Computed values

Within DFT (r2SCAN), Ti2PdSi2 in C2/m is found to have an average net Bader charge per Ti atom of 1.34 e, an average net Bader charge per Pd atom of -1.24 e and an average net Bader charge per Si atom of -0.72 e. C17H15BrO3 in P-1 was studied in r²SCAN+rVV10, where its average net Bader charge per C atom equals 0.15 e, its average net Bader charge per H atom equals 0.06 e, its average net Bader charge per O atom equals -1.17 e and its average net Bader charge per Br atom equals -0.07 e. Within DFT (r2SCAN), Ba2AuScO6 in R-3m is found to have an average net Bader charge per Ba atom of 1.62 e, an average net Bader charge per Au atom of 1.67 e, an average net Bader charge per Sc atom of 2.04 e and an average net Bader charge per O atom of -1.16 e. Within DFT (r2SCAN), CaMn2AsN in Cmcm is found to have an average net Bader charge per Ca atom of 1.47 e, an average net Bader charge per Mn atom of 0.83 e, an average net Bader charge per As atom of -1.44 e and an average net Bader charge per N atom of -1.70 e. Within r²SCAN+rVV10, C20H24N8O6S6 in P-1 is found to have an average net Bader charge per C atom of 0.13 e, an average net Bader charge per H atom of 0.30 e, an average net Bader charge per O atom of -1.41 e, an average net Bader charge per N atom of -1.13 e and an average net Bader charge per S atom of 1.30 e. Within DFT (r2SCAN), LaAl2Ge2 in I4/mmm is found to have an average net Bader charge per La atom of 1.41 e, an average net Bader charge per Al atom of 1.55 e and an average net Bader charge per Ge atom of -2.26 e. Within r²SCAN+U, NiU3O10 in P-1 is found to have an average net Bader charge per Ni atom of 1.44 e, an average net Bader charge per U atom of 3.07 e and an average net Bader charge per O atom of -1.06 e. Bi2O3 in Pm was studied in DFT (r2SCAN), where its average net Bader charge per Bi atom equals 1.87 e and its average net Bader charge per O atom equals -1.24 e. Within DFT (r2SCAN), Mg2MoGa3 in Cmcm is found to have an average net Bader charge per Mg atom of 1.56 e, an average net Bader charge per Mo atom of -0.77 e and an average net Bader charge per Ga atom of -0.78 e. Pd12In3Al in P4/mmm was studied in DFT (r2SCAN), where its average net Bader charge per Pd atom equals -0.36 e, its average net Bader charge per In atom equals 0.85 e and its average net Bader charge per Al atom equals 1.77 e. Within DFT (r2SCAN), Co2AgZn9 in P4/mmm is found to have an average net Bader charge per Co atom of -0.14 e, an average net Bader charge per Ag atom of -0.36 e and an average net Bader charge per Zn atom of 0.07 e. Within DFT (r2SCAN), BaNi2Ge2 in Cmcm is found to have an average net Bader charge per Ba atom of 1.29 e, an average net Bader charge per Ni atom of -0.30 e and an average net Bader charge per Ge atom of -0.35 e.